First-principles data

We ran DFT (r2SCAN) on an O atom (bonded to 2 Ga and 1 Zn; 2.92 Å from the defect) at an O vacancy (charge 0; the missing O was bonded to 2 In and 1 Ga; nearest metals In at 2.4 Å, In at 2.5 Å, Ga at 3.1 Å, Ga at 3.4 Å and In at 3.5 Å) in low-density a-InGaZnO4 model with ρ = 5.24 g·cm⁻³ (remark: not checked against measurements; a learned potential made the glass; with the core hole its sign may differ) and found that its initial-state contribution to the O 1s binding energy shift from the average over O atoms in the defect-free film is -0.10 eV and its ΔE_B(O 1s, initial state) with respect to the same site in the defect-free cell is -0.03 eV.